Computed values

ordered In0.6Al0.4P [C2] was studied in HSE, where its formation energy equals -0.48 eV per atom.
Within r²SCAN, Ca3In2As4 [C2/m] is found to have a formation energy of -0.98 eV per atom.